First-principles data

compound	case	theory	remark	result
amorphous SiO2 with an areal fluorine density of 4.1 atoms/nm²	etch step (*O)SiF3 + HF(g) → *OH + SiF4(g) (HF breaking the last Si-O back bond; once the site has reacted with 1 HF), Si site, reactant r(Si-F) = 1.56, 1.57, 1.57 Å and r(Si-O) = 1.61 Å, rupture of the 1.61 Å bond, A_cell = 1.45 nm²	rev-vdW-DF2//r²SCAN+rVV10	not checked against measurements; one patch of a glass that a learned potential made; one site of one small amorphous model; the surface is metastable, as it has a lower form	adsorption energy before reaction (negative if bound) -0.20 eV; reaction energy (from the separated reactants to the separated products) -0.30 eV; reaction energy (from the separated reactants to the adsorbed products, before desorption) -0.44 eV; desorption energy of the gaseous product 0.14 eV
Si(100)-(2×1)-H with singly H-terminated dimer atoms	reaction Si-H* + MoOCl4 → Si-MoOCl3* + HCl (ligand exchange on a hydrogen-ended surface), cell cross-section 1.18 nm² parallel to the surface	RPBE//r²SCAN+rVV10	not checked against measurements; a more strongly bound state lies off this path	adsorption energy before reaction (negative if bound) 0.29 eV
Si0.5Ge0.5(100)-(2×1), with one H on each dimer atom	etch step (*Ge)2(*SiH)GeH + HF(g) → (*Ge)(*SiH)GeHF + *GeH (HF breaking the Ge-Ge back bond), 1.22 nm² cell	r²SCAN+rVV10	not checked against measurements; one random arrangement of the alloy	adsorption energy before reaction (negative if bound) -0.23 eV; reaction energy (from the separated reactants to the product) 0.30 eV
adsorbate-free Ge(001)-(2×1)	reaction SiH2Cl2(g) → SiH2Cl* + Cl* (dissociative adsorption; the two halves go to facing atoms of two dimer rows) at whichever two nearby dimer atoms give the lowest path (bare Ge and bare Ge), cell cross-section 2.56 nm² parallel to the surface	RPBE//r²SCAN+rVV10	not checked against measurements	adsorption energy before reaction (negative if bound) 0.39 eV; reaction energy (from the separated reactants to the product) -0.35 eV